Simulation summary

Crystal & Case & Functional & Highest harmonic wavenumber [cm-1] \\
\hline
aqueous-phase [Mg(C$_4$H$_4$O$_6$)(H$_2$O)$_5$] & octahedral, singlet, ligand bound by 1 carboxyl O, protonated at alcohol O ×2; ligand, in any protonation state: L-tartrate & B3LYP-D4/C-PCM with no outer waters & 3840 \\
aqueous [Sb(C$_2$H$_3$O$_2$)(OH)$_3$]⁻ ion & seesaw, singlet, ligand bound by 1 carboxyl O; ligand, in any protonation state: acetate & B3LYP-D4/C-PCM with no outer waters & 3784 \\
aqueous [Ni(SO$_4$)(OH)(H$_2$O)$_4$]⁻ ion & octahedral, triplet, ligand bound by 1 sulfuryl O; ligand, in any protonation state: sulfate & B3LYP-D4/C-PCM with no outer waters & 3830 \\
aqueous-phase [ZrF$_2$(OH)$_2$(H$_2$O)$_2$] & distorted octahedral coordination, spin singlet & B3LYP-D4/C-PCM with no outer waters & 3846 \\
aqueous [Co(C2H2O2S)(H2O)4] & octahedral, quartet, ligand bound by 1 carboxyl O and 1 thiol S; ligand, in any protonation state: thioglycolate & B3LYP-D4/C-PCM with no outer waters & 3832 \\
aqueous-phase [Ru(OH)$_3$(H$_2$O)$_3$] & S = 1/2 state in an octahedral environment & B3LYP-D4/C-PCM with no outer waters & 3809 \\
aqueous [InCl2(H2O)4]⁺ & octahedral, singlet & B3LYP-D4/C-PCM with no outer waters & 3799 \\
[Fe(C$_3$H$_4$N$_2$)(OH)(H$_2$O)$_4$]+ in water & octahedral, quintet, ligand bound by 1 ring N, protonated at ring N; ligand, in any protonation state: imidazole & B3LYP-D4/C-PCM with no outer waters & 3837 \\
[Sn(C$_3$H$_4$N$_2$)(OH)(H$_2$O)$_2$]+ in water & distorted seesaw, singlet, ligand bound by 1 ring N, protonated at ring N; ligand, in any protonation state: pyrazole & B3LYP-D4/C-PCM with no outer waters & 3825 \\
[La(C$_2$O$_4$)(H$_2$O)$_7$]+ in water & capped square antiprismatic, singlet, ligand bound by 2 carboxyl O; ligand, in any protonation state: oxalate & B3LYP-D4/C-PCM with no outer waters & 3845 \\
aqueous [Ga(C7H6N2)(H2O)5]³⁺ & octahedral, singlet, ligand bound by 1 ring N, protonated at ring N; ligand, in any protonation state: benzimidazole & B3LYP-D4/C-PCM with no outer waters & 3789 \\
[Zn(P$_2$O$_7$)(H$_2$O)$_4$]²⁻ dianion in the aqueous phase & octahedral, singlet, ligand bound by 2 phosphoryl O; ligand, in any protonation state: pyrophosphate & B3LYP-D4/C-PCM with no outer waters & 3831 \\
aqueous-phase [Cr(C$_6$H$_5$O$_7$)(H$_2$O)$_3$] & octahedral, quartet, ligand bound by 1 alcohol O and 2 carboxyl O, protonated at carboxyl O; ligand, in any protonation state: citrate & B3LYP-D4/C-PCM with no outer waters & 3809 \\
aqueous species Ru(NH$_2$OH)$_2$(H$_2$O)$_4$²⁺ & octahedral, singlet, ligand bound by 2 amine N, protonated at O on N ×2; ligand, in any protonation state: hydroxylamine & B3LYP-D4/C-PCM with no outer waters & 3810 \\
aqueous-phase [Zn(SO$_4$)(H$_2$O)$_5$] & octahedral, singlet, ligand bound by 1 sulfuryl O; ligand, in any protonation state: sulfate & B3LYP-D4/C-PCM with no outer waters & 3828 \\
aqueous-phase [MoO$_2$(C$_2$H$_5$O$_2$)(OH)(H$_2$O)] & distorted octahedral, singlet, ligand bound by 1 alcohol O and 1 alcohol OH, protonated at coordinated alcohol O; ligand, in any protonation state: ethylene glycol & B3LYP-D4/C-PCM with no outer waters & 3832 \\